CaBi intermetallic (space group C2/m) was studied in r²SCAN+rVV10, where its total DOS at the Fermi energy calculated with SOC equals 0.21 per eV per atom.
Within r²SCAN, the titanium molybdenum sulfide TiMoS3 (space group P2_1/m) is found to have a shortest Mo–S bond length of 2.34 Å and a shortest Ti–S bond length of 2.41 Å.
Within r²SCAN+rVV10, the rubidium beryllium tin bromide RbBeSnBr5 (space group C2/c) is found to have a formation enthalpy of -1.21 eV atom⁻¹.
Within r²SCAN+rVV10, Cs4CrS4 (space group P42/nmc) is found to have an electron effective mass in the ab plane of 4.5 m_e and an electron mass parallel to the c-axis of 12 m_e.